We ran transition-state theory on optB88-vdW//r²SCAN+rVV10 (no better than guessing on published processes) on the initial uptake of (2,4-dimethylpentadienyl)(ethylcyclopentadienyl)ruthenium after the inhibitor trimethoxy(propyl)silane (100 Pa; a layer with a one-molecule gap in each cell wherever it stays) on pristine Ru(0001) against a methylated amorphous SiO₂ model of SiOCH bearing 2.8 Si-CH₃ and 1.4 OH groups per nm² (p_precursor = 10 Pa) (remark: r2SCAN+rVV10 missed its lab check on sticking probabilities; first steps on ideal surfaces, not a film's selectivity; one patch of a glass that a learned potential made; the slab may have a lower form; this approach missed its lab check on selectivity; uptake on SiOCH may be too low) and found that its log10 of the uptake rate on Ru(0001) over that on SiOCH (250 °C) is 7.7 and its log10 of the uptake rate on Ru(0001) over that on SiOCH (350 °C) is 6.8.